When a neutral tellurium vacancy defect (VTe) (site 2 of 2) in ordered ZnS0.5Te0.5 (No. 160) (32-atom simulation cell, with respect to the elemental phases) is calculated with r²SCAN+SOC (remark: doubtful: it includes the strain energy of another functional's geometry), the defect formation energy is 2.98 eV. When neutral molybdenum on the tungsten site (MoW) in MoW2NbS8 (No. 44) (24-atom simulation cell, with respect to the elemental phases) is calculated with r²SCAN+D3(BJ), the defect formation energy is -0.22 eV. We ran hybrid DFT (HSE06) on a neutral In vacancy in ScIn2Hf4N7 (C2/m) (28-atom cell, from the pure elements) (remark: doubtful: it includes the strain energy of another functional's geometry) and found that its defect formation energy is -2.34 eV. When a neutral Ga-on-Mo antisite in Hf2MoGa5 (I4/mmm) (32-atom cell, from the pure elements) is calculated with r²SCAN+SOC (remark: doubtful: it includes the strain energy of another functional's geometry), the defect formation energy is -0.97 eV. When a neutral yttrium vacancy defect (VY) (20-fold site) in Ni2Ir7Y3 (No. 12) (36-atom simulation cell, with respect to the elemental phases) is calculated with DFT (PBEsol), the defect formation energy is 5.81 eV. We ran SevenNet-0+D3(BJ) (machine-learned potential) on a neutral aluminum self-interstitial (Al_i) in AlInS3 (No. 12) (30-atom simulation cell, with respect to the elemental phases) (remark: doubtful) and found that its defect formation energy is -1.80 eV. We ran DFT (LDA) on a neutral indium vacancy defect (VIn) (site 3 of 8) in In8Te3Se4S (No. 156) (48-atom simulation cell, with respect to the elemental phases) (remark: doubtful: it includes the strain energy of another functional's geometry) and found that its defect formation energy is 2.99 eV. When a neutral lanthanum vacancy defect (VLa) in InLaOSe2 (No. 39) (30-atom simulation cell, with respect to the elemental phases) is calculated with DFT (LDA) (remark: doubtful: it includes the strain energy of another functional's geometry), the defect formation energy is 11.00 eV. When a neutral arsenic vacancy defect (VAs) in Y3AsTe2 (No. 164) (54-atom simulation cell, with respect to the elemental phases) is calculated with DFT (PBEsol), the defect formation energy is 3.93 eV. When a neutral cesium vacancy defect (VCs) in cesium zirconate (Cs2ZrO3) (No. 63) (36-atom simulation cell, with respect to the elemental phases) is calculated with vdW-DF2 (remark: doubtful: it includes the strain energy of another functional's geometry), the defect formation energy is 3.37 eV. When neutral sulfur on the antimony site (SSb) (site 3 of 4) in a sheet of ordered Sb2S0.5Te2.5 (20-atom simulation cell, with respect to the elemental phases) is calculated with rev-vdW-DF2 (remark: doubtful: it includes the strain energy of another functional's geometry), the defect formation energy is 1.00 eV. We ran DFT (PBEsol) on a neutral iron vacancy defect (VFe) (6-fold site) in Fe9W2Hf (No. 166) (36-atom simulation cell, with respect to the elemental phases) and found that its defect formation energy is 1.75 eV. We ran hybrid DFT (HSE06) on a neutral Ni vacancy (site 2 of 4) in Ca3LaNi8 (R3m) (36-atom cell, from the pure elements) (remark: doubtful: it includes the strain energy of another functional's geometry) and found that its defect formation energy is 1.28 eV. When neutral vanadium on the molybdenum site (next to 8 Mo) in Mo6V (No. 166) (Mo-rich limit, 28-atom supercell) is calculated with DFT (PBEsol), the defect formation energy is 0.18 eV. When a neutral B-on-Ni antisite in Mg2Ni3B (R-3m) (24-atom cell, from the pure elements) is calculated with DFT (r2SCAN), the defect formation energy is 0.94 eV. When a neutral silver vacancy defect (VAg) (4-fold site) in Bi4Ag3MgSr2 (No. 115) (30-atom simulation cell, with respect to the elemental phases) is calculated with r²SCAN+SOC (remark: doubtful: it includes the strain energy of another functional's geometry), the defect formation energy is -0.31 eV.